Calculated properties

When LaTeCl (#129) is calculated with DFT-r2SCAN, the crystal density is 5.79 g/cm^3, the ΔE vs. competing phases is -13 meV atom⁻¹ and the cohesive energy (E_coh) is 4.81 eV/atom.

When Bi6TaO12 (R-3) is calculated with DFT-r2SCAN, the crystal density is 9.27 g/cm^3, the ΔE vs. competing phases is 48 meV atom⁻¹, the cohesive energy (E_coh) is 4.51 eV/atom and the density of states at the Fermi level is 0.49 per eV per atom.

We ran DFT-r2SCAN on Sc2RuAu (#225) and found that its crystal density is 9.11 g/cm^3, its ΔE vs. competing phases is 86 meV atom⁻¹, its cohesive energy (E_coh) is 5.15 eV/atom and its density of states at the Fermi level is 0.54 per eV per atom.

We ran r2SCAN+rVV10 on PdSbAs (#31) and found that its crystal density is 7.97 g/cm^3, its ΔE vs. competing phases is 31 meV atom⁻¹, its cohesive energy (E_coh) is 3.76 eV/atom and its density of states at the Fermi level is 0.39 per eV per atom.

We ran DFT-r2SCAN on HgCdO2 (#12) and found that its crystal density is 8.97 g/cm^3 and its ΔE vs. competing phases is -16 meV atom⁻¹.

When Sc2ZrCo9 (R-3m) is calculated with DFT-r2SCAN, the crystal density is 7.44 g/cm^3, the ΔE vs. competing phases is 29 meV atom⁻¹, the cohesive energy (E_coh) is 4.88 eV/atom and the density of states at the Fermi level is 1.09 per eV per atom.

When Mo2As3P (#8) is calculated with DFT-r2SCAN, the crystal density is 7.59 g/cm^3, the ΔE vs. competing phases is 39 meV atom⁻¹, the cohesive energy (E_coh) is 4.21 eV/atom and the density of states at the Fermi level is 0.26 per eV per atom.

We ran DFT-r2SCAN on Ti6VO12 (R-3) and found that its crystal density is 4.64 g/cm^3, its ΔE vs. competing phases is 41 meV atom⁻¹, its cohesive energy (E_coh) is 6.68 eV/atom and its density of states at the Fermi level is 0.37 per eV per atom.

We ran r2SCAN+rVV10 on HgTeSe2 (#138) and found that its crystal density is 6.28 g/cm^3, its ΔE vs. competing phases is 103 meV atom⁻¹, its cohesive energy (E_coh) is 2.19 eV/atom and its density of states at the Fermi level is 0.14 per eV per atom.

We ran DFT-r2SCAN on DyAgHg (P63/mmc) and found that its crystal density is 11.67 g/cm^3, its ΔE vs. competing phases is 11 meV atom⁻¹ and its density of states at the Fermi level is 0.53 per eV per atom.

When LaAu4Sn12 (#204) is calculated with DFT-r2SCAN, the crystal density is 8.81 g/cm^3, the ΔE vs. competing phases is 22 meV atom⁻¹, the cohesive energy (E_coh) is 3.55 eV/atom and the density of states at the Fermi level is 0.31 per eV per atom.

When MgAgAs-type YAuPb is calculated with DFT-r2SCAN, the crystal density is 10.43 g/cm^3, the ΔE vs. competing phases is -94 meV atom⁻¹, the cohesive energy (E_coh) is 4.27 eV/atom and the density of states at the Fermi level is 0.04 per eV per atom.

When Ti5Al2CN2 (R-3m) is calculated with DFT-r2SCAN, the crystal density is 4.38 g/cm^3, the ΔE vs. competing phases is 21 meV atom⁻¹, the cohesive energy (E_coh) is 6.00 eV/atom and the density of states at the Fermi level is 0.43 per eV per atom.

When Ag2Ga2SeS3 (#5) is calculated with DFT-r2SCAN, the crystal density is 4.94 g/cm^3, the ΔE vs. competing phases is 3 meV atom⁻¹ and the cohesive energy (E_coh) is 3.45 eV/atom.

We ran r2SCAN+rVV10 on Y2AuSn (#38) and found that its crystal density is 7.97 g/cm^3, its ΔE vs. competing phases is 18 meV atom⁻¹, its cohesive energy (E_coh) is 4.91 eV/atom and its density of states at the Fermi level is 0.35 per eV per atom.

We ran r2SCAN+rVV10 on GeSiS4 (#82) and found that its crystal density is 2.81 g/cm^3, its ΔE vs. competing phases is -1 meV atom⁻¹ and its cohesive energy (E_coh) is 4.11 eV/atom.

We ran DFT-r2SCAN on Na2ZrS3 (#12) and found that its crystal density is 3.09 g/cm^3, its ΔE vs. competing phases is -65 meV atom⁻¹ and its cohesive energy (E_coh) is 4.50 eV/atom.

When Gd3CuO6 (#2) is calculated with r2SCAN+U, the crystal density is 7.84 g/cm^3 and the ΔE vs. competing phases is 27 meV atom⁻¹.

We ran r2SCAN+U on Ni2MnTi3(PO4)6 (R3) and found that its crystal density is 3.38 g/cm^3 and its ΔE vs. competing phases is 36 meV atom⁻¹.

We ran DFT-r2SCAN on CoNi2Sn4 (#12) and found that its crystal density is 8.76 g/cm^3, its ΔE vs. competing phases is 47 meV atom⁻¹, its cohesive energy (E_coh) is 3.94 eV/atom and its density of states at the Fermi level is 0.50 per eV per atom.

Experiment gives FeVO4 (P-1) a density of 3.68 g/cm³. We ran r2SCAN+U on triclinic FeVO4 (#2) and found that its crystal density is 3.64 g/cm^3 and its ΔE vs. competing phases is 0 meV atom⁻¹.

When Ba4Zr3O10 (#139) is calculated with r2SCAN+rVV10, the crystal density is 6.16 g/cm^3, the ΔE vs. competing phases is 0 meV atom⁻¹ and the cohesive energy (E_coh) is 6.83 eV/atom.

In experiments on SrPo (Fm-3m), the density is 6.3 g/cm³ (halite type). When rocksalt SrPo is calculated with DFT-r2SCAN, the crystal density is 6.11 g/cm^3, the ΔE vs. competing phases is -370 meV atom⁻¹ and the cohesive energy (E_coh) is 3.76 eV/atom.

We ran DFT-r2SCAN on Zr8C3O2 (C2/m) and found that its crystal density is 6.61 g/cm^3, its ΔE vs. competing phases is 76 meV atom⁻¹, its cohesive energy (E_coh) is 7.06 eV/atom and its density of states at the Fermi level is 0.50 per eV per atom.

We ran r2SCAN+U on NiNb2Te2O10 (#2) and found that its crystal density is 5.73 g/cm^3 and its ΔE vs. competing phases is 10 meV atom⁻¹.

We ran DFT-r2SCAN on K3Pt4Cd4 (I-43m) and found that its crystal density is 7.55 g/cm^3, its ΔE vs. competing phases is 193 meV atom⁻¹, its cohesive energy (E_coh) is 2.82 eV/atom and its density of states at the Fermi level is 0.24 per eV per atom.

When Ba2ZnAs2 (#72) is calculated with DFT-r2SCAN, the crystal density is 5.29 g/cm^3, the ΔE vs. competing phases is -64 meV atom⁻¹ and the cohesive energy (E_coh) is 3.42 eV/atom.

When Pr2MgGeO6 (#148) is calculated with DFT-HSE06, the crystal density is 6.86 g/cm^3 and the ΔE vs. competing phases is 3 meV atom⁻¹.

When Tl2CeCu2Se4 (#12) is calculated with DFT-r2SCAN, the crystal density is 7.20 g/cm^3, the ΔE vs. competing phases is -8 meV atom⁻¹ and the cohesive energy (E_coh) is 3.80 eV/atom.

We ran r2SCAN+rVV10 on ZrGe2O6 (P-31m) and found that its crystal density is 5.91 g/cm^3, its ΔE vs. competing phases is 40 meV atom⁻¹ and its cohesive energy (E_coh) is 5.98 eV/atom.

We ran DFT-PBEsol on VIrBe4 (#216) and found that its crystal density is 8.32 g/cm^3, its ΔE vs. competing phases is -32 meV atom⁻¹ and its density of states at the Fermi level is 0.53 per eV per atom.

When NaCd2InTe4 (#121) is calculated with r2SCAN+rVV10, the crystal density is 5.03 g/cm^3, the ΔE vs. competing phases is 25 meV atom⁻¹ and the cohesive energy (E_coh) is 2.64 eV/atom.